Calculated properties

crystal; symmetry; method; result
monoclinic CoRhTe₄; P2/m; r2SCAN+rVV10; "elastic stiffness constant C44 34.7 GPa; elastic stiffness constant C55 17.1 GPa; elastic stiffness constant C66 19.9 GPa; elastic stiffness constant C15 -0.9 GPa; elastic stiffness constant C25 -9.5 GPa; elastic stiffness constant C35 9.0 GPa"
Ca2MgSbAs; Cmc21; r2SCAN+rVV10; "elastic stiffness constant C44 21.4 GPa; elastic stiffness constant C55 37.5 GPa; elastic stiffness constant C66 34.5 GPa"
AgVP2Se6; P1; r2SCAN+rVV10; "elastic stiffness constant C11 90.5 GPa; elastic stiffness constant C12 37.2 GPa; elastic stiffness constant C13 8.3 GPa; elastic stiffness constant C22 94.1 GPa; elastic stiffness constant C23 9.6 GPa; elastic stiffness constant C33 32.7 GPa"
monoclinic Ag₅F; Cm; DFT (r2SCAN); elastic stiffness constant C46 -7.2 GPa
tetragonal Ag₄SiP₈; I4₁/a; DFT (r2SCAN); "elastic stiffness constant C11 112 GPa; elastic stiffness constant C12 54.0 GPa; elastic stiffness constant C13 66.0 GPa; elastic stiffness constant C33 139 GPa; elastic stiffness constant C44 50.5 GPa; elastic stiffness constant C66 48.0 GPa"
hexagonal Sc₄ZnGeC₂; P6̄m2; DFT (r2SCAN); "elastic stiffness constant C11 193 GPa; elastic stiffness constant C12 59.0 GPa; elastic stiffness constant C13 47.8 GPa; elastic stiffness constant C33 155 GPa; elastic stiffness constant C44 51.1 GPa"
triclinic C₂₄H₄₀O₂; P1̄; r2SCAN+rVV10; "elastic stiffness constant C45 -0.1 GPa; elastic stiffness constant C46 -1.8 GPa; elastic stiffness constant C56 -1.0 GPa"
monoclinic Ba₂NdBiO₆; C2/m; DFT (r2SCAN); elastic stiffness constant C46 -11.1 GPa